DFT results

| Crystal | Space group | Case | Functional | Volume [A^3/atom] |
|---|---|---|---|---|
| CS₂ | Cmce | at p = 1.5 GPa | HSE06+D3 | 24 |
| BeHgZn₂Te₄ | R3m | - | BEEF-vdW | 30 |
| AgGeSeF | P4/nmm | - | optB88-vdW | 18 |
| Ti₃TaSe₈ | P3̄m1 | - | r2SCAN+rVV10 | 22 |
| Ru₃Ga₂B₂ | Cmmm | +2.4% uniaxial strain parallel to [001] | DFT-r2SCAN | 11 |
| Cd3Sn4S3Se4 | R3m | - | DFT-r2SCAN | 24 |
| Rh₅Ge | C2/m | (001) biaxial strain, ε = -3% | MACE-MPA-0 (machine-learned potential) | 14 |
| LaCdSbS | R3̄m | - | DFT-PBEsol | 28 |
| Mn₂CoPt₂Cu₃ | Amm2 | - | PET-OMat-S (machine-learned potential) | 13 |
| WCuAl | Imma | - | EAM (force field) | 15 |
| La2Rh4CoBi3 | P-4m2 | - | MACE-MPA-0 (machine-learned potential) | 22 |
| In₅GaAl₂N₂P₆ | Cm | - | GFN1-xTB (tight binding) | 22 |
| Nb3NiO8 | Cm | - | MACE-MPA-0 (machine-learned potential) | 14 |
| Zn₆S₃Se₂Te | R3m | - | DFT-r2SCAN | 22 |
| PdLi₈ | I4/mmm | - | DFT-r2SCAN | 17 |
| Nb₂RuCo₃ | R3̄m | (0001) biaxial strain, ε = -1.5% | MACE-MPA-0 (machine-learned potential) | 13 |